compound	symmetry	case	method	DOS within ~0.4 eV of EF [states/eV per atom]
Ba3Zn4Si4	C2/m, No. 12	Al_Zn (4-fold site), sublattice concentration 1/12	r2SCAN	0.306
Hf3O	P6322, No. 182	-	BLYP	0.581